formula  space group  case  functional  result
CdSn₃O₄  P4mm  -  LDA  directionally averaged hole effective mass (harmonic mean) 0.943 m_0
NaLiH₂  P4/mmm  (001) plane strained biaxially by -2%  GGA-PBE  atomic volume 11.1 Å^3/atom